{"compound": "cubic La2O3", "space_group": "Ia-3", "system": "Sb_La defect, on the 8a site with 6 O neighbours at a mean 2.45 Å", "method": "r²SCAN with HSE06 band edges", "E_ZPL (hole capture, initial charge -2) [eV]": 3.58, "relaxation energy for hole capture in charge state -2 [eV]": 1.06, "avg. phonon energy (h⁺ capture at q = -2) [meV]": 40, "classical barrier height Eb for nonradiative h⁺ capture at q = -2 [eV]": 1.49, "PL FWHM (300 K, hole capture, initial charge -2) [eV]": 0.60}
{"compound": "ordered Hf0.5Zr0.5O2", "space_group": "P21", "system": "Re_Zr defect, an ordered alloy", "method": "DD-RSH-CAM", "E_ZPL (hole capture, initial charge 0) [eV]": 3.37, "relaxation energy for hole capture in charge state 0 [eV]": 1.30, "avg. phonon energy (h⁺ capture at q = 0) [meV]": 70, "Huang–Rhys factor S (lower bound, hole capture, q = 0)": 18.6, "classical barrier height Eb for nonradiative h⁺ capture at q = 0 [eV]": 0.82, "luminescence band maximum for radiative capture of a hole by the defect with charge 0 [eV]": 2.06}
{"compound": "ordered In0.25Al0.75P", "space_group": "P-43m", "system": "Pd_Al defect, an ordered alloy", "method": "r²SCAN with HSE06 band edges", "zero-phonon energy for electron capture at a centre of charge 0 [eV]": 1.25, "reorganization energy for electron capture by the q = 0 defect [eV]": 0.21, "mean phonon energy Eph for capture of an electron by the 0 charge state [meV]": 34, "lower bound on the HR factor for electron capture at charge 0": 6.3, "classical electron capture barrier ΔEb (initial charge 0) [eV]": 1.27, "emission FWHM at 300 K for electron capture in charge state 0 [eV]": 0.26}
{"compound": "zircon-type ZrSiO4", "system": "Co_i defect", "method": "r²SCAN with HSE06 band edges", "remark": "a lower state may be missing", "zero-phonon energy for electron capture at a centre of charge +2 [eV]": 3.66, "reorganization energy for electron capture by the q = +2 defect [eV]": 1.03, "mean phonon energy Eph for capture of an electron by the +2 charge state [meV]": 70, "lower bound on the HR factor for electron capture at charge +2": 14.7, "classical electron capture barrier ΔEb (initial charge +2) [eV]": 1.68, "emission FWHM at 300 K for electron capture in charge state +2 [eV]": 0.68}